Calculated properties

Mo on a lattice site (Mo$_\text{C}$) in diamond (C) (q = 0, S = 1, ~T$_d$) was studied in r2SCAN on HSE06 geometries, where its combined contribution of all carbon atoms to the net spin magnetisation equals 0.57 electrons and its combined contribution of all molybdenum atoms to the net spin magnetisation equals 1.44 electrons.
Within DFT-r2SCAN, cleavage along the (001) plane of IrSi [Pnma, #62] (MnP-type structure, axes b < a < c, with a stepped cut in a cell of 5.54 × 6.50 Å) (remark: not checked against measurements; r2SCAN probably overstates the clean faces' magnetism) is found to have a relaxed work of separation W$_{sep}$ for the lowest-energy structure found with r2SCAN (both surfaces combined) of 4.31 J m⁻².
Within LAK on r2SCAN geometries, an In atom (bonded to 6 O and 1 H; to 6 O without the defect; 2.28 Å from the defect) at an O vacancy holding two H (charge 0; as two H on metals; the missing O was bonded to 2 In and 1 Zn; nearest metals Zn at 1.9 Å, In at 2.2 Å, In at 2.4 Å, Zn at 3.2 Å and In at 3.4 Å) in amorphous In-Zn oxide (In:Zn = 5:1) (remark: such values missed their lab check, which had only other elements; a learned potential made the glass; the structure isn't a minimum in HSE06) is found to have a ¹¹⁵In quadrupolar coupling constant C_Q of -284 MHz.
Within r2SCAN+rVV10 with HSE06 band edges, P incorporated on the Se sublattice (P$_\text{Se}$) in Ge$_4$SeS$_3$ [P$\bar{1}$, #2] (ordered alloy) (remark: may be too deep; only probably shallow; this method missed its lab check) is found to have an ε(-1/0) − E$_v$ of 0.04 eV and an E$_c$ − ε(-1/0) of 1.57 eV.
gaseous ClF4 (name: chlorine tetrafluoride) was studied in binary-encounter-Bethe (BEB) theory on G0W0 levels//ωB97X-D3(BJ) (remark: not checked against measurements), where its E(σ$_{max}$) for electron-impact ionization equals 112 eV.
Within G0W0@ωB97X-D3(BJ)//ωB97X-D3(BJ), gaseous Si(NEt2)(OMe)3 (name: (diethylamino)trimethoxysilane) (remark: not checked against measurements) is found to have an IE of occupied level 29, numbered from the top with degenerate levels merged of 31.6 eV.
Within DFT-PBEsol, the band of the twist of CH2 bonded to two C (mixed with the rock of CH3 bonded to C; one mode per cell) at the reacting site after the step Si-H* + Ru(EtCp)(dmpd) → Si-Ru(EtCp)* + Hdmpd (dmpd = 2,4-dimethylpentadienyl) on Si(100)-(2×1), with one H on each dimer atom (1.2 nm² cell) (remark: the product may have lower forms) is found to have a band position (harmonic approximation) of 1225 cm^-1.
Within optB86b-vdW on r2SCAN geometries, vacancy-mediated Li diffusion in V$_2$AlC [P6$_3$/mmc, #194] (substituting for Al, as a complex with a vacant Al site) (remark: the same calculation in r2SCAN missed its lab check) is found to have a diffusion activation energy at constant vacancy concentration of 0.93 eV.
Within HSE06 band edges on the r2SCAN+rVV10 line-up, a polar o-phase (Pca21) HfO$_2$ (111) layer between two grounded Pd (111) contacts (film: 6 cation layers, single domain, electrodes: FCC Pd strained to film, interfaces: abrupt, polarization reference: cubic fluorite) (remark: this method missed its lab check) is found to have an electron barrier Φ$_e$ at the interface with negative bound polarization charge of 3.07 eV, an electron Schottky barrier height with polarization pointing toward the interface of 2.90 eV, a hole injection barrier at the electrode from which the polarization points away of 3.04 eV and a Φ$_p$ (P pointing toward the interface) of 3.21 eV.
Within r2SCAN+rVV10//rev-vdW-DF2, AlI adsorbed on Al/Cu-terminated η2-CuAl(001) (axes b < c < a) (remark: the same calculation in rev-vdW-DF2 missed its lab check on binding energies) is found to have a ΔG$_{ads}$ (harmonic approximation, 200 °C, 10 Pa) of -1.14 eV, a ΔG$_{ads}$ (harmonic approximation, 300 °C, 10 Pa) of -0.90 eV and a ΔG$_{ads}$ (harmonic approximation, 400 °C, 10 Pa) of -0.66 eV.
A surface Hf atom (bonded to 4 F and 4 O; 2.2 Å below the adsorbate-free surface's top heavy atom) beside intact adsorbed SiHMe3 on fluorinated monoclinic HfO2(-111), with 18.3 F per nm² (coverage 0.76 per nm²) was studied in r2SCAN ΔSCF on r2SCAN+rVV10 geometries (remark: its lab check passed, but had no case like this; the surface is metastable, as it has a lower form; a bond of the surface opens; less sure for a transition metal in a compound), where its Hf 4f7/2 CLS relative to the substrate component equals 0.99 eV, its initial-state part of BE(Hf 4f7/2) − BE(substrate Hf 4f7/2) equals 0.68 eV and its screening component of the substrate-referenced hafnium 4f7/2 binding-energy shift equals 0.31 eV.
Within HISS, chlorine incorporated in place of oxygen in an amorphous Ga-Zn-O network (Ga-to-Zn ratio of 1 to 1) (on a host O site, original nearest neighbours Ga (1.83 Å), Ga (1.84 Å) and Zn (1.98 Å)) (remark: a learned potential made the glass; not checked against measurements; one site in one model; includes a lasting rearrangement of the glass) is found to have a reaction energy ΔE for V_O (charge 0) + ½Cl$_2$ → filled site (charge +1) with E$_F$ at the conduction band minimum (negative if favourable) of -1.17 eV.